Ba2HfO6Ru (P4/mmm, #123) (-0.8% biaxial strain in the (001) plane) was studied in LAK (remark: not the ground state), where its magnetic moment equals 0.20 μB per atom.